First-principles data

At the r2SCAN meta-GGA level, S3 Sr4 (space group R-3m, rhombohedral) shows an a of 4.265 Å, a lattice constant c of 42.18 Å, a ρ_calc of 3.349 g cm⁻³, an average nearest-neighbor distance ⟨dNN⟩ of 3.012 Å and a minimum distance between any two atoms of 3.012 Å.
At the vdW-DF2 level, a neutral Mo-on-Ta antisite (site 1 of 2) in Ta3Mo5 (space group Cmmm) (32-atom cell) shows a DOS within ~0.4 eV of EF of 0.570 states/eV per atom.
According to HSE06 hybrid DFT, Al2 Cu1 Pd1(1 1 0) (space group Fm-3m, cubic) (thickness t = 6.4 Å) (remark: doubtful: it includes the strain energy of another functional's geometry) has a surface formation energy of 1.22 J m⁻².
According to HSE06 hybrid DFT, ordered Hg0.75Zn0.25Se0.25Te0.75 (space group Pmm2, orthorhombic) has a calculated bandgap of 0.30 eV.
At the vdW-DF-C09 level, a 2D sheet of ordered InSe0.25S0.75 (remark: doubtful: the cell and its end members may not have kept one structure) shows an E_mix (reference: InSe and InS sheets of the same type) of 2.701 meV atom⁻¹.
According to r2SCAN meta-GGA, ordered KTa0.5Nb0.5O3 (space group Imm2, orthorhombic) has a mixing enthalpy with respect to Amm2 KNbO3 and Amm2 KTaO3 of 3.127 meV atom⁻¹.
According to r2SCAN meta-GGA, a neutral N vacancy (site 1 of 4) in ScIn7N8 (space group C2/m) (32-atom cell) has an avg. 1NN radial relaxation around the defect (+ outward, − inward) of 0.008 Å and a maximum atomic displacement in the host lattice of 0.157 Å.
According to HSE06 hybrid DFT, stannite Cu2FeSnS4(1 0 0) (thickness t = 10.8 Å) (remark: not the ground state; doubtful) has a conduction band minimum below the vacuum level of 5.49 eV.
At the GW (G0W0 from r2SCAN) level, a neutral Al_In center (site 1 of 2) in Al1 In2 N3 (space group P6_3mc, hexagonal) (periodic cell with 48 atoms) shows a calculated widest band gap in the vicinity of the Fermi level of 1.302 eV and a calculated electronic gap between occupied and empty levels of 1.302 eV.
At the r2SCAN meta-GGA level, S1 Si1 Y2(1 0 0) (space group I4_1/amd, tetragonal) (thickness t = 11.2 Å) shows an average nearest-neighbor distance ⟨dNN⟩ of 2.804 Å, a film thickness measured between the outermost atomic centers of 8.764 Å and a minimum distance between any two atoms of 2.759 Å.
At the r2SCAN meta-GGA level, a W_Ta center (site 1 of 3) in C7 Hf2 Ta5 (space group R-3m, rhombohedral) (20% W doping) shows a DOS within ~0.4 eV of EF of 0.275 states/eV per atom.
According to DFT (PBEsol), Al1 Ga1 Pt1 Sc1(1 1 0) (space group Cmc2_1, orthorhombic) (thickness t = 11.5 Å) has a DOS within ~0.2 eV of EF of 0.529 states/eV per atom.
According to HSE06 hybrid DFT, Ca3 Cu1 Rh1(1 0 0) (space group Pmmn, orthorhombic) (thickness t = 12.6 Å) has a calculated bandgap of 0.00 eV.
According to r2SCAN meta-GGA, a neutral Ga_B center in B1 Ga2 La1 Ru2 (space group P4/mmm, tetragonal) (periodic cell with 24 atoms) has an avg. 1NN radial relaxation around the defect (+ outward, − inward) of 0.146 Å and a maximum atomic displacement in the host lattice of 0.429 Å.
According to r2SCAN-L, the (10-10) surface of Ti6InSb2 (space group P-62m) (18.8 Å film) has a DOS within ~0.2 eV of EF of 1.043 states/eV per atom.
According to r2SCAN meta-GGA, F6 Ni1 Rh1(10-10) (space group R-3, rhombohedral) (thickness t = 4.3 Å) has an average nearest-neighbor distance ⟨dNN⟩ of 1.888 Å, a film thickness measured between the outermost atomic centers of 4.796 Å and a minimum distance between any two atoms of 1.759 Å.
At the DFT (PBEsol) level, Co5 Ni1 Ru1(11-20) (space group R3m, rhombohedral) (thickness t = 6.3 Å) shows a calculated bandgap of 0.00 eV.
According to HSE06 hybrid DFT, Hf2 N5 V1 Zr2(1 0 0) (space group C2/m, monoclinic) (thickness t = 13.7 Å) (remark: doubtful: it includes the strain energy of another functional's geometry) has a surface formation energy of 2.92 J m⁻².
At the r2SCAN+rVV10 level, Fe2 Ni4 Pt1(0 1 0) (space group Cm, monoclinic) (thickness t = 3.9 Å) (remark: doubtful: it includes the strain energy of another functional's geometry) shows a surface formation energy of 2.59 J m⁻².
At the SOGGA level, a neutral H_i center in Co1 Rh1 Zr4 (space group I422, tetragonal) (periodic cell with 24 atoms) shows a DOS within ~0.4 eV of EF of 1.151 states/eV per atom.
At the r2SCAN meta-GGA level, Rh substituting for In (site 1 of 2) in bixbyite In2O3 (space group Ia-3) (1 in 16) shows an a of 10.12 Å, a mean dopant-site bond length (CN = 6) of 2.073 Å and a volume change per atom of -1.186 %.
At the r2SCAN meta-GGA level, NaCa3Bi2H (space group Immm) shows an a of 4.622 Å, a cell parameter along the b axis of 4.753 Å, a lattice constant c of 17.02 Å, a ρ_calc of 4.994 g cm⁻³, an average nearest-neighbor distance ⟨dNN⟩ of 2.766 Å and a minimum distance between any two atoms of 2.311 Å.
At the BEEF-vdW level, Au4Ag2Sn3 (space group C2/m) shows an enthalpy of formation of -0.05 eV atom⁻¹.
According to DFT (PBEsol), Hf2 Mo1 N2 Ti1 (space group Amm2, orthorhombic) has a lowest Γ-point phonon frequency excluding acoustic modes (imaginary reported as negative) of -36.52 cm^-1.
According to LAK, Hf3Pd3BiSb2 (space group P-62m) has a DOS within ~0.4 eV of EF of 0.582 states/eV per atom.
At the r2SCAN meta-GGA level, La1 Sn6 V6(10-11) (space group P6/mmm, hexagonal) (thickness t = 12.7 Å) shows an E_vac − EF of 4.43 eV.
According to DFT (PBEsol), Au1 La3 Zn2(1 1 0) (space group P4/mmm, tetragonal) (thickness t = 7.9 Å) has a surface formation energy of 0.93 J m⁻².
At the HSE06 hybrid DFT level, As1 Cl1 Nb1 O5 Rb1 (space group P4/nmm, tetragonal) shows a calculated bandgap of 4.92 eV.
At the r2SCAN meta-GGA level, the (100) surface of TiSiSb (space group P4/nmm) (5.4 Å film) shows a DOS within ~0.2 eV of EF of 0.716 states/eV per atom.
At the r2SCAN meta-GGA level, a Ta_Sr center in Ca2 Pt9 Sr1 (space group R-3m, rhombohedral) (site fraction 1/4) shows a ΔE_sub of 2.47 eV.
At the DFT (PBEsol) level, Al2 Au1 Ga1 La1(1 0 0) (space group Imm2, orthorhombic) (thickness t = 6.5 Å) shows a surface formation energy of 1.30 J m⁻².
At the HSE06 hybrid DFT level, Ba1 In2 S2 Se2 (space group Cccm, orthorhombic) shows a calculated widest band gap in the vicinity of the Fermi level of 3.011 eV and a calculated electronic gap between occupied and empty levels of 3.011 eV.